[HSE06] LaTi2Ga4 in I4/mmm (remark: doubtful: it includes the strain energy of another functional's geometry): E_form = -0.54 eV/atom
[HSE06] Hf2WTiC4 in R3m, #160, neutral carbon monovacancy (next to 3 Hf and 3 Ti), 32 atoms per supercell, pure elements as reference (remark: doubtful: it includes the strain energy of another functional's geometry): formation energy = 1.12 eV